Computed values

| formula | space group | theory | result |
|---|---|---|---|
| CoSn4Bi | C2/c, monoclinic | r²SCAN | mean Co Bader volume 13.8 Å^3; mean Sn Bader volume 27.5 Å^3; mean Bi Bader volume 33.1 Å^3 |
| Sr2Pt2Cu | Immm, orthorhombic | r²SCAN | mean Sr Bader volume 18.9 Å^3; mean Pt Bader volume 28.2 Å^3; mean Cu Bader volume 19.3 Å^3 |
| Ag6Au5Ga | Immm | r²SCAN | mean Ag Bader volume 16.1 Å^3; mean Au Bader volume 19.3 Å^3; mean Ga Bader volume 14.3 Å^3 |
| Sr3Ga8Ti3O20 | P-1, triclinic | r2SCAN+U | mean Sr Bader volume 18.5 Å^3; mean Ga Bader volume 8.8 Å^3; mean Ti Bader volume 7.6 Å^3; mean O Bader volume 15.0 Å^3 |